r2SCAN+U predicts that the potassium manganese oxide KMn<sub>2</sub>O<sub>4</sub> (space group P-1, #2) has an electron density of states mass of 3.7 m_e, an effective density of conduction states at 300 K of 1.8e+20 per cm³, a distance to the next conduction band of its spin of 0.80 eV, a hole mass of 2.5 m_e, a hole density of states mass of 3.9 m_e and an effective density of valence states at 300 K of 2e+20 per cm³.
r2SCAN meta-GGA gives Ba2AgTeO6 (space group I4/m) an electron density of states mass of 5.9 m_e, an effective density of conduction states at 300 K of 3.6e+20 per cm³, a distance to the next conduction band of its spin of 2.86 eV, a hole mass of 3.3 m_e, a hole density of states mass of 6.9 m_e and an effective density of valence states at 300 K of 4.5e+20 per cm³.
r2SCAN meta-GGA predicts that H3 Li1 O5 S1 (space group Pna2<sub>1</sub>, #33) has an electron density of states mass of 0.59 m_e, an effective density of conduction states at 300 K of 1.1e+19 per cm³, a distance to the next conduction band of 1.69 eV, a hole mass of 10 m_e, a hole density of states mass of 11 m_e and an effective density of valence states at 300 K of 8.6e+20 per cm³.
r2SCAN meta-GGA predicts that Dy1 H2 O4 Pr1 (space group Pm, #6) has an electron density of states mass of 0.53 m_e, an effective density of conduction states at 300 K of 9.6e+18 per cm³, a distance to the next conduction band of 0.70 eV, a hole mass of 2.1 m_e, a hole density of states mass of 2.3 m_e and an effective density of valence states at 300 K of 8.7e+19 per cm³.